{"formula": "cubic ordered SnHf0.5Zr0.5O3", "sg": "#225", "xc": "DFT (PBEsol)", "E_form [eV per atom]": -2.47}
{"formula": "BaCaPd4Sb4", "sg": "I4/mmm", "xc": "DFT (PBEsol)", "E_form [eV per atom]": -0.64}
{"formula": "monoclinic ordered Mg0.5Zn0.5O", "sg": "#15", "xc": "r2SCAN meta-GGA", "E_form [eV per atom]": -2.26}
{"formula": "tetragonal TiNbN2", "sg": "#141", "xc": "optB88-vdW", "E_form [eV per atom]": -1.51}
{"formula": "tetragonal Hf2TiSiO8", "sg": "#119", "xc": "LAK", "remark": "doubtful: it includes the strain energy of another functional's geometry", "E_form [eV per atom]": -3.53}
{"formula": "trigonal WTiSSe3", "sg": "#156", "xc": "rev-vdW-DF2", "E_form [eV per atom]": -0.86}
{"formula": "trigonal Ge3S2Se", "sg": "#164", "xc": "DFT (PBEsol)", "E_form [eV per atom]": -0.27}
{"formula": "rhombohedral ordered In0.4Al0.6As", "sg": "#160", "xc": "DFT-LDA", "E_form [eV per atom]": -0.34}